(10-10) layered LiMoO2 surface in R-3m, rhombohedral, 6.4 Å thick; PBEsol; workfunction: 3.97 eV
V2Fe in P-3m1, (10-10) surface, 14.0 Å film; LDA; workfunction: 4.27 eV
(110) cubic MnRhNiAl surface in F-43m, cubic, 6.2 Å thick; PBEsol; workfunction: 4.75 eV
(100) tetragonal CaRh2GaGe surface in I4mm, tetragonal, 8.3 Å thick; PBEsol; workfunction: 4.20 eV
(010) orthorhombic SrSn5 surface in Immm, orthorhombic, 10.4 Å thick; r2SCAN (remark: doubtful: the k-mesh, or the interpolation on it, may be too coarse); workfunction: 3.91 eV
Ti3Rh in Cmcm, (001) surface, 8.8 Å film; rev-vdW-DF2; workfunction: 4.38 eV
(010) monoclinic MoNiB2 surface in P21/m, monoclinic, 6.0 Å thick; LDA; workfunction: 5.13 eV
YAl, (001)-oriented film, t ≈ 11 Å, outermost Al atoms replaced with Si; MGGAC; workfunction: 2.88 eV
(0001) hexagonal Mn3Sn surface in P63/mmc, hexagonal, 8.5 Å thick; r2SCAN (remark: doubtful); workfunction: 4.25 eV
RhPt, (10-11)-oriented film, slab thickness ca. 9 Å, Miller indices {533} in the underlying cubic lattice, Ni substitution at the outermost Pt positions; PBEsol; workfunction: 5.09 eV
rhombohedral CrSb3S8 in R-3m, rhombohedral, 2D form, 1 layer thick; vdW-DF-C09; workfunction: 5.52 eV
(001) tetragonal Ta2Mn surface in I4/mmm, tetragonal, 9.7 Å thick; r2SCAN; workfunction: 4.35 eV
(001) orthorhombic Pu2Pt surface in Pnma, orthorhombic, 13.8 Å thick; PBEsol; workfunction: 3.10 eV
HfZrS2Te2 in C2/m, sheet, 1 layer; rVV10; workfunction: 5.11 eV
WAs2 in Cmc21, (110) surface, 12.6 Å film; r2SCAN; workfunction: 3.55 eV
(110) tetragonal Cu2Al5 surface in I4/mmm, tetragonal, 9.9 Å thick; PBEsol; workfunction: 4.48 eV
(11-20) rhombohedral Sc4PtAu2Zn surface in R-3m, rhombohedral, 11.7 Å thick; vdW-DF2; workfunction: 4.04 eV
(110) cubic YAuAgIn surface in F-43m, cubic, 4.9 Å thick; r2SCAN; workfunction: 3.81 eV
(11-20) rhombohedral MgLaPdAg surface in R3m, rhombohedral, 4.6 Å thick; r2SCAN; workfunction: 3.00 eV
(001) orthorhombic HfCoAl2 surface in Cmcm, orthorhombic, 13.2 Å thick; LDA; workfunction: 4.15 eV
(100) tetragonal Zr4NS surface in I41md, tetragonal, 7.9 Å thick; PBEsol; workfunction: 3.32 eV
Sc2HfCu, (110) film, about 9 Å thick (on the ordered crystal's own axes), with Au for the outermost Cu; PBEsol; workfunction: 3.49 eV
IrO2 in P42/mnm, (100) surface, 6.7 Å film; r2SCAN (remark: doubtful: the cells may differ in a second way, such as a distortion that only some of them made, so their differences needn't come from the stated change); workfunction: 6.44 eV
Ca2Ni2Ge, (100)-oriented film, ≈9-Å-thick layer with the outermost Ca substituted by Li, indices in the ordered crystal's lattice basis; vdW-DF-cx; workfunction: 3.11 eV